Simulation summary

crystal & symmetry & case & theory & result \\
\hline
Ca3Pt4Zn7 & C2/m & (001) surface & learned potential, on a structure that it relaxed and DFT didn't & MLIP adsorption energy of H (MLIP-relaxed structure, no DFT relaxation) -0.22 eV; ML-potential ΔE$_{ads}$(CO) on the ML-relaxed, not DFT-relaxed, structure -0.63 eV; E$_{ads}$(H) − E$_{ads}$(CO) (ML potential energies and geometry, not DFT-relaxed) 0.42 eV \\
LiMgPtGe & F-43m & - & r2SCAN meta-GGA & smallest eigenvalue of the plasma frequency tensor 6.45 eV; middle principal plasma frequency normalised by the highest 1; solar absorptivity of a planar surface 38 %; luminous transmittance in daylight (10 nm film) 75 %; LSPR quality factor −ε′/ε″ (λ = 633 nm) 0.99; optical reflectivity at a wavelength of 633 nm 52 % \\